Computed values

Within r2SCAN, Mg at the coincidence-site interface formed by Mo(110) and wurtzite-type AlN(000-1) with N termination (solute coverage 1 atom per 0.84 nm², 6:5 coincidence cell, 19.5° rotation, AlN strained 1.4% and -0.6%) (remark: not checked against measurements; an idealized interface, with no sites tried inside the AlN) is found to have a minimum segregation energy over all sites, relative to a substitutional site in bulk Mo (negative if bound) of -1.16 eV.
Hf at the Σ7 (321)[-111] symmetric tilt grain boundary in bcc Mo (solute at the Mo site with the most free volume, 1 atom per 0.93 nm²) was studied in r2SCAN (remark: this method missed its lab check), where its segregation energy ΔE_seg from a bulk Mo substitutional site (negative if bound) equals -0.72 eV.
the In-decorated Mo(110)–bcc Ta(110) coincidence interface (solute coverage 1 atom per 0.63 nm², 9:8 coincidence cell, 19.5° rotation, Ta strained 1.1% and 1.1%) was studied in PBEsol (remark: not checked against measurements; an idealized interface, with no sites tried inside the Ta; an atom of the conductor has entered the other material), where its minimum segregation energy over all sites, relative to a substitutional site in bulk Mo (negative if bound) equals 0.02 eV.